{"formula": "monoclinic ZrO2", "case": "substitutional Sc impurity at the Zr site adjacent to a substitutional C impurity at the O site, charge-state-specific ground-state geometry", "xc": "r2SCAN", "remark": "the pair may not be bound; its two charges lie on unlike sites or axes; not checked against measurements", "(+/3−) CTL above the VBM [eV]": 2.58, "shift per unit pressure of the (+1/-3) defect level measured from the valence band edge, ET − EV [meV/GPa]": 14, "linear pressure coefficient of E_CBM − ε(+1/-3) [meV/GPa]": -13}
{"formula": "GaAlAs2 (P-4m2) with Si on 6.25% of the As sites (1.4×10²¹ cm⁻³)", "case": "ordered alloy, periodic array of neutral dopants, at the undoped r2SCAN lattice, no spin-orbit coupling", "xc": "r2SCAN", "remark": "not checked against measurements", "Ev(doped) − Ev(undoped) for the lowest sublevel of the split edge [eV]": -0.672, "lowest-sublevel spectral weight of the split valence band edge Ev [%]": 8, "energy of the second-lowest VBM-derived level in the doped crystal relative to the undoped VBM [eV]": 0.180, "spectral weight (SW) of the second lowest of the levels split from the top of the valence band [%]": 47, "third-lowest valence band edge sublevel shift on doping [eV]": 0.232, "share of spectral weight in the third-lowest sublevel of the split VBM [%]": 45}
{"formula": "V2AlC", "sg": "P63/mmc, hexagonal", "case": "Ta diffusion via vacancies, Al-site substitutional–vacancy pair, vacancy also on the Al site", "xc": "r2SCAN", "remark": "not checked against measurements", "Eb(solute–vacancy), with Eb > 0 for attraction [eV]": 0.01}
{"formula": "4H-SiC", "case": "substitutional Ti impurity at the Si site adjacent to a substitutional Mg impurity at the Si site, 4H polytype, charge -1, spin 1/2, on the quasi-cubic site of Si and the quasi-cubic site of Si, about C1 symmetry, nucleus: Si with 4 C at 1.85 to 1.88 Å, 1.85 Å from the atom with the most spin", "xc": "DD-PBE0 on HSE06 geometries", "N↑ − N↓ in the atom's Voronoi cell [electrons]": 0.003}
{"formula": "Y2O3", "sg": "Ia-3", "case": "bixbyite-type structure, in tension along [100], other stresses relaxed", "xc": "RPBE", "remark": "past the peak, where the crystal may have given way; past the first instability in r2SCAN", "Cauchy stress at 21.9% tensile strain [GPa]": 31.1}
{"formula": "first-order saddle point along the gas-phase silylation pathway from MoOCl3 + Si2Cl6 to MoO(SiCl3)Cl2 + SiCl4", "case": "along the doublet reaction coordinate", "xc": "ωB97X-D3(BJ)", "length of the Mo-Cl bond being cleaved [angstrom]": 2.43, "Mayer bond order of the breaking Mo–Cl bond": 0.67, "scissile Si–Si bond length [angstrom]": 2.64, "MBO of the breaking Si–Si bond": 0.53, "incipient Mo–Si bond distance [angstrom]": 2.78, "Mayer's bond order for the nascent molybdenum-silicon bond": 0.38}
{"formula": "Cl_O in a-Ga2O3", "case": "at an O site with original Ga–O bond lengths of 1.86, 1.86 and 1.91 Å", "xc": "r2SCAN", "remark": "a learned potential made the glass; not checked against measurements; one site in one model", "Fermi level, counted upwards from the conduction band minimum, at which the ion takes two electrons and parts into a neutral O vacancy and a distant ion (charge +1) [eV]": -0.19}
{"formula": "amorphous SiO2 with a surface F coverage of 4.1 nm⁻²", "case": "etch step (*O)SiF3 + HF(g) + NH3(g) → *OH + NH3(g) + SiF4(g) (HF breaking the last Si-O back bond, with NH3 as the proton's relay; once the site has reacted with 2 HF), surface Si with pre-reaction bonds to F of 1.56, 1.57 and 1.57 Å and to O of 1.60 Å, of which the 1.60 Å one breaks, lateral cell area 1.45 nm²", "xc": "r2SCAN+rVV10", "remark": "one patch of a glass that a learned potential made; one site of one small amorphous model; the saddle covers only a later part of the step; the surface is metastable, as it has a lower form; charges from the smooth valence density", "Bader charge on the reacting O in the TS [e]": -1.50, "Bader charge on the reacting Si in the TS [e]": 3.29, "Bader charge on the reacting F in the TS [e]": -0.83, "Bader charge on the reacting N in the TS [e]": -1.28}
{"formula": "a-In–Ga–Zn–O with cation ratio In:Ga:Zn = 3:2:1", "case": "O atom (neighbours Ga at 2.01 Å (which has 5 O), In at 2.12 Å (5 O), In at 2.12 Å (5 O), Zn at 2.15 Å (5 O)), sample 1, generated by quenching, no defect introduced, smeared by 1 eV, energy axis anchored to the peak position measured for ZnO", "xc": "r2SCAN with half a core hole", "remark": "such values missed their lab check; a learned potential made the glass", "O K-edge XANES onset energy at σ = 0.25 Mb [eV]": 531.79, "E_centroid (O K-edge XAS, 528–548 eV) [eV]": 538.77, "X-ray absorption peak energy Ep (O K edge, 1st of 3 peaks) [eV]": 533.6, "energy position of oxygen K-edge XANES peak 2 of 3 [eV]": 537.5, "position of the 3rd of 3 oxygen K-edge X-ray absorption peaks [eV]": 540.2}
{"formula": "free monolayer of h-BN", "case": "one impact of a neutral 25 eV Ar atom, incident along the normal, on a line that passes 0.71 Å from B at the top and 0.73 Å from N at the top, slab at 0 K, depths below the host's highest atom, negative above it", "xc": "r2SCAN molecular dynamics", "remark": "one trajectory, not a mean", "depth of the projectile at t = 1.2 fs [angstrom]": -3.42, "depth of the projectile at t = 7.1 fs [angstrom]": -2.77, "depth of the projectile at t = 13 fs [angstrom]": -2.13, "depth of the projectile at t = 20.4 fs [angstrom]": -1.42, "depth of the projectile at t = 24.6 fs [angstrom]": -1.13, "depth of the projectile at t = 42.6 fs [angstrom]": -0.79}
{"formula": "gaseous Hf(NH2)2(NMe2)", "case": "name: diamido(dimethylamido)hafnium", "xc": "G0W0@ωB97X-D3(BJ)//ωB97X-D3(BJ)", "remark": "not checked against measurements", "binding energy of occupied level 1 counted down from the HOMO, degenerate levels counted once [eV]": 5.7, "binding energy of occupied level 2 counted down from the HOMO, degenerate levels counted once [eV]": 8.4, "binding energy of occupied level 3 counted down from the HOMO, degenerate levels counted once [eV]": 9.5, "binding energy of occupied level 4 counted down from the HOMO, degenerate levels counted once [eV]": 9.6, "binding energy of occupied level 5 counted down from the HOMO, degenerate levels counted once [eV]": 11.2, "binding energy of occupied level 6 counted down from the HOMO, degenerate levels counted once [eV]": 12.3}
{"formula": "wurtzite GaN", "sg": "P63mc", "case": "B on Ga's site next to Sc on Ga's site, charge +1, spin 1/2, about Cs symmetry, nucleus: Sc with 4 N at 2.05 to 2.16 Å, part of the defect, 3.17 Å from the atom with the most spin", "xc": "r2SCAN on HSE06 geometries", "remark": "transition-metal guests' couplings missed their lab check", "⁴⁵Sc isotropic hfc constant [MHz]": -0.57, "anisotropic hyperfine constant b of ⁴⁵Sc (A∥ = a + 2b) [MHz]": 0.36}
{"formula": "Cu–CH3C(CH2)CH3 bond scission in Cu(CH3C(CH2)CH3)* on the Al/Cu-terminated (101) surface of θ-CuAl2, giving Cu* + CH3C(CH2)CH3*", "xc": "rev-vdW-DF2", "remark": "this method missed its lab check", "activation barrier relative to the adsorbed reactant [eV]": 0.56}
{"formula": "hexagonal La2O3", "sg": "P-3m1, trigonal", "case": "O interstitial adjacent to a substitutional Y impurity at the La site, charge -1, spin 1/2, about Cs symmetry, nucleus: O with 4 La at 2.28 to 2.44 Å and 1 O at 2.51 Å, 2.51 Å from the atom with the most spin", "xc": "DD-PBE0 on HSE06 geometries", "remark": "this charge is never the stable one", "¹⁷O isotropic hyperfine coupling constant [MHz]": -6.04, "anisotropic part b of the ¹⁷O hyperfine interaction (A∥ = a_iso + 2b) [MHz]": -4.37, "¹⁷O quadrupolar coupling constant CQ [MHz]": 1.08, "N↑ − N↓ in the atom's Voronoi cell [electrons]": 0.023}
{"formula": "β-Si3N4(0001) with 6.0 F and 6.0 NH per nm²", "case": "etch step (*N)SiF3 + HF(g) + H2O(g) → *NH + H2O(g) + SiF4(g) (HF breaking the last Si-N back bond, with H2O as the proton's relay; once the site has reacted with 2 HF), 1.50 nm² cell", "xc": "HSE06-D3(BJ)//r2SCAN+rVV10 with a ωB97M-V cluster correction", "remark": "r2SCAN+rVV10 missed its lab check on barriers", "activation energy Ea with respect to the adsorbed reactant state [eV]": 1.36, "transition-state energy relative to the separated reactants [eV]": 0.42, "reverse barrier height measured from the adsorbed product state [eV]": 1.91}
{"formula": "2H-AlN", "case": "substitutional Ag impurity at the Al site, charge +1, spin 3/2, about C3v symmetry, nucleus: N with 4 Al at 1.87 to 1.90 Å, 4.8 Å from the atom with the most spin, mean of 6 alike", "xc": "r2SCAN on HSE06 geometries", "remark": "in a test radical the isotropic part was over 25% off the all-electron value", "isotropic ¹⁴N hfcc [MHz]": 1.08, "¹⁴N anisotropic hyperfine constant b (A∥ = a + 2b) [MHz]": 0.74}